Formula, System, Theory, Remark, Isotropic ⁹¹Zr hyperfine coupling a [MHz]
monoclinic zirconium(IV) oxide, "oxygen divacancy, charge +1, spin 1/2, on the O site with 4 Zr at a mean 2.21 Å and the O site with 3 Zr at a mean 2.09 Å, about C1 symmetry, nucleus: Zr with 6 O at 2.05 to 2.18 Å, 4.14 Å from the atom with the most spin", PBEsol on HSE06 geometries, "hardly checked against measurements for such a metal; much of the isotropic part may be the PAW potential's error; the isotropic part is numerically unsure by about 3 MHz; the orbital term is left out, and may be large; the isotropic part lacks core polarization", -55.5
zircon-type ZrSiO4, "O-site vacancy, charge -1, spin 1/2, about Cs symmetry, nucleus: Zr with 7 O at 2.11 to 2.29 Å, 3.56 Å from the atom with the most spin", r2SCAN on HSE06 geometries, "hardly checked against measurements for such a metal; much of the isotropic part may be the PAW potential's error; the isotropic part is numerically unsure by about 3 MHz; the orbital term is left out, and may be large; the isotropic part lacks core polarization; in a test radical the isotropic part was over 25% off the all-electron value", 11.5